formula; symmetry; functional; ħω_ph at 50% of cumulative ρ(77 K) [meV]
tetragonal Zr2Ir; I4/mcm; PBEsol with spin–orbit coupling; 9.1